First-principles data

amorphous InGaZnO$_4$ quenched at 270 K/ps, O atom (bonded to 2 In, 1 Ga and 1 Zn at 1.83 to 2.21 Å), defect-free, quenched sample 1 | r2SCAN with semicore states (remark: such values missed their lab check; a learned potential made the glass) | ¹⁷O quadrupolar coupling constant C_Q -2.67 MHz